Computed values

orthorhombic InCuS2 [C222]; PBE0; computed VBM–CBM gap 1.92 eV [expt.: InCuS2 (I-42d): band gap 1.53 eV (bulk)]